1. Mn2CoPtNi12 [I4/mmm, tetragonal]: DFT-PBEsol density 10.11 g/cm³, mean distance to the nearest neighbour 2.464 Å, lattice constant a 4.981 Å, lattice constant c 14.14 Å, mean distance from the Pt site to its 12 nearest neighbours 2.513 Å